Crystal	System	Theory	Remark	min. O-Mg bond distance [Å]	Largest bonded O–Mg distance [Å]	d(O–Ti_ads) [Å]
OH-terminated MgO(111) with a bridging OH density of 13.1 nm⁻²	surface O atom (bonded to 3 Mg, and to Ti of the adsorbate; 0.1 Å above the adsorbate-free surface's top heavy atom) beside the adsorbed product of the step O-H* + TiCl4 → O-TiCl3* + HCl, coverage 1.09 × 10¹⁴ cm⁻²	r²SCAN+rVV10	the product may have lower forms	2.07	2.19	1.77